DFT results

With PBE, we obtain for RuCoIr2Si8 (#10) (under uniaxial strain of -1.5% in the [010] direction) a d_max from Ru to its first coordination shell of 2.509 Å and an average transverse strain of 0.635 %.
Calculations on NbRuRhCo (Pmmm) (+1.5% biaxial strain in the (001) plane) with PBEsol yield a d_max from Ru to its first coordination shell of 2.689 Å and an ε⊥ (normal to the (001) plane) of -1.433 %.
With PBE, we obtain for LiLa2RuO6 (P21/c) (+1.5% uniaxial strain along [010]) (remark: not the ground state) a d_max from Ru to its first coordination shell of 1.983 Å and an average transverse strain of -0.422 %.
With PBEsol, we obtain for RuSe2 (Pnnm) (-2.4% uniaxial strain along [010]) a d_max from Ru to its first coordination shell of 2.453 Å and an average transverse strain of 0.528 %.
With PBEsol, we obtain for Zr3WRu2Si3 (Amm2) (+1.5% biaxial strain in the (100) plane) a d_max from Ru to its first coordination shell of 3.032 Å and an ε⊥ (normal to the (100) plane) of -1.650 %.
Calculations on Ru2GeSi (P21) (+1.5% uniaxial strain along [010]) with PBE yield a d_max from Ru to its first coordination shell of 2.991 Å and an average transverse strain of -0.531 %.
Calculations on Ru5GeSi2 (P2/m) (-2% biaxial strain in the (100) plane) with PBE yield a d_max from Ru to its first coordination shell of 3.093 Å and an ε⊥ (normal to the (100) plane) of 2.861 %.
With PBEsol, we obtain for RuCo4Ni2 (Cm) (-1.6% biaxial strain in the (010) plane) a d_max from Ru to its first coordination shell of 2.511 Å and an ε⊥ (normal to the (010) plane) of 1.141 %.
Calculations on Sr3TiRu2O9 (#65) with PBE yield a d_max from Ru to its first coordination shell of 1.989 Å.
With PBEsol, we obtain for marcasite-type RuSb2 (Pnnm) (+0.75% biaxial strain in the (100) plane) a d_max from Ru to its first coordination shell of 2.651 Å and an ε⊥ (normal to the (100) plane) of -0.534 %.
Calculations on Ru2NiAl3 (#65) (under biaxial strain of -1.5% in the (001) plane) with PBEsol yield a d_max from Ru to its first coordination shell of 3.053 Å and an ε⊥ (normal to the (001) plane) of 1.145 %.
With r2SCAN+D3(BJ), we obtain for RuO4 (C2/c) (+0.75% biaxial strain in the (100) plane) a d_max from Ru to its first coordination shell of 1.689 Å and an ε⊥ (normal to the (100) plane) of -0.450 %.